Calculated properties

According to a mean-field microkinetic model on r2SCAN+rVV10//rev-vdW-DF2 (worse than guessing on published processes), a thermal Mo(C₆H₆)₂–SiH₃CH₃ ALD cycle for MoSi₂ on the Mo/Si-terminated (110) face of tetragonal MoSi₂ (doses: 10 Pa for 2 s then 100 Pa for 10 s, with 5 s purges) (remark: this model missed its lab check; the model has no sink for the precursor's carbon, so any that stays limits growth; no growth of MoSi2, with solid C favoured; that may be false, as this functional puts deposition too far uphill) has a net areal density of Mo atoms added per cycle at 100 °C of 0.00 atoms/nm², a net areal density of Si atoms added per cycle at 100 °C of 0.00 atoms/nm², a net areal density of Mo atoms added per cycle at 300 °C of 0.00 atoms/nm², a net areal density of Si atoms added per cycle at 300 °C of 0.00 atoms/nm², a net areal density of Mo atoms added per cycle at 400 °C of 0.00 atoms/nm² and a net areal density of Si atoms added per cycle at 400 °C of 0.00 atoms/nm².